Compound, Symmetry, System, Functional, Remark, Result
molybdenum (Mo), Im-3m, "Au impurity on the (110) surface, one Au solute per 8.1 Å of ledge, unreconstructed vicinal (5 4 -1) face with ledges along [1-11] and terraces 11.5 Å across, energy zero taken as Au embedded mid-terrace in the top layer, replacing one Mo", RPBE on rescaled PBEsol geometries, "not checked against measurements; a single point with large forces left, so relaxing it would change the energy", site energy for substitution of a step-edge Mo atom -0.31 eV; relative energy of the solute on a first-layer Mo lattice site at the base of the step 0.72 eV; relative energy of the step-bound adatom configuration (additional Mo atom taken at the bulk energy per atom) -0.35 eV; site energy as a terrace adatom (extra Mo atom referenced to the bulk) -0.10 eV
carbon (C), Fd-3m, "C-site V at the (111) ISF, net charge +1, measured from its energy on the bulk site", r2SCAN (VASP), not checked against measurements; a lower structure may be missing, site energy at 0.3 Å from the fault center (hexagonal stacking) -0.481 eV; site energy at 1.8 Å from the fault center (hexagonal stacking) 0.148 eV; segregation energy in a cubic-stacked layer 2.3 Å from the fault centre -0.477 eV; segregation energy in a cubic-stacked layer 3.9 Å from the fault centre 0.107 eV; segregation energy in a cubic-stacked layer 10.1 Å from the fault centre 0.000 eV
copper (Cu), Fm-3m, "Co impurity on the (111) surface, 12.4 Å terraces separated by type-A steps on unreconstructed (557), one Co for every 7.6 Å of step, taking Co embedded at a topmost-layer Cu site in the terrace center as the reference", LDA on rescaled PBEsol geometries, not checked against measurements, site energy for substitution of a step-edge Cu atom 0.29 eV; relative energy of the solute on a first-layer Cu lattice site at the base of the step -0.07 eV; relative energy of the step-bound adatom configuration (additional Cu atom taken at the bulk energy per atom) 0.79 eV; site energy as a terrace adatom (extra Cu atom referenced to the bulk) 1.77 eV
boron arsenide (BAs), F-43m, "Ca replacing B at the coherent twin interface with (111) twin plane, polar rotation twin boundary, defect charge -1, with respect to the same defect in the bulk on the lower-energy side", HSE06 on r2SCAN geometries (VASP), not checked against measurements; a lower structure may be missing; uncertain by about 0.005 eV from the potential step across the fault, "segregation energy E_seg (negative if favourable) in locally hexagonal stacking, 1.1 Å from the fault centre on the anion-face side -0.089 eV; segregation energy in a cubic-stacked layer 1.7 Å from the fault centre towards the cation face -0.586 eV"
scandium trialuminide (Al3Sc), Pm-3m, "aluminum on a scandium site at an antiphase domain boundary lying on (111), displacement vector 1/2[1-10], relative to its bulk site", r2SCAN (VASP), not checked against measurements; the reference site may not be converged, relative energy of the site adjacent to 11 Al and 1 Sc atoms at a distance of 1.2 Å from the middle of the fault -0.821 eV; relative energy of the site adjacent to 12 aluminum atoms at a distance of 3.5 Å from the middle of the fault -0.166 eV; relative energy of the site adjacent to 12 aluminum atoms at a distance of 5.9 Å from the middle of the fault -0.034 eV; relative energy of the site adjacent to 12 aluminum atoms at a distance of 8.3 Å from the middle of the fault -0.049 eV
tungsten (W), Im-3m, "Al impurity on the (110) surface, one Al solute per 8.2 Å of ledge, unreconstructed vicinal (5 4 -1) face with ledges along [1-11] and terraces 11.6 Å across, energy zero taken as Al embedded mid-terrace in the top layer, replacing one W", GGA-PBEsol, not checked against measurements, site energy for substitution of a step-edge W atom -0.21 eV; relative energy of the solute on a first-layer W lattice site at the base of the step 0.88 eV; relative energy of the step-bound adatom configuration (additional W atom taken at the bulk energy per atom) -0.12 eV; site energy as a terrace adatom (extra W atom referenced to the bulk) 0.76 eV
Ag, Fm-3m, "Al on Ag's site at the coherent twin boundary on (111), relative to its site in the bulk", PBEsol on rescaled r2SCAN geometries (VASP), not checked against measurements, site energy at 0.0 Å from the fault center (hexagonal stacking) -0.027 eV; segregation energy in a cubic-stacked layer 2.4 Å from the fault centre -0.008 eV
boron phosphide (BP), F-43m, "Sn replacing B at the coherent twin interface with (111) twin plane, polar rotation twin boundary, defect charge +1, with respect to the same defect in the bulk on the lower-energy side", r2SCAN (VASP), not checked against measurements; uncertain by about 0.005 eV from the potential step across the fault, "segregation energy E_seg (negative if favourable) in locally hexagonal stacking, 1.0 Å from the fault centre on the anion-face side -0.154 eV; segregation energy in a cubic-stacked layer 1.6 Å from the fault centre towards the cation face -0.064 eV; relative defect energy ΔE at a cubic (k) site 3.6 Å from the fault mid-plane towards the anion-polar face 0.023 eV; segregation energy in a cubic-stacked layer 4.3 Å from the fault centre towards the cation face 0.048 eV; segregation energy in a cubic-stacked layer 6.9 Å from the fault centre towards the cation face 0.046 eV"
aluminum (Al), Fm-3m, "helium interstitial at a coherent twin boundary (CTB) lying on (111), relative to the most stable bulk site", RPBE on rescaled r2SCAN geometries (VASP), not checked against measurements, relative energy of the site adjacent to 3 aluminum atoms at a distance of 0.0 Å from the middle of the fault -0.210 eV
cadmium selenide (CdSe), P6_3mc, "Cu substituting for Cd at the I2 intrinsic stacking fault on (0001), charge state -1, relative to its bulk site on the lower-energy side of the polar fault", PBEsol on rescaled r2SCAN geometries (VASP), not checked against measurements; uncertain by about 0.01 eV from the potential step across the fault, "segregation energy in a cubic-stacked layer 0.4 Å from the fault centre towards the cation face 0.003 eV; relative defect energy ΔE at a cubic (k) site 3.1 Å from the fault mid-plane towards the anion-polar face 0.028 eV; E_seg (hexagonal stacking, 4.0 Å from the fault midplane toward the cation face) -0.001 eV"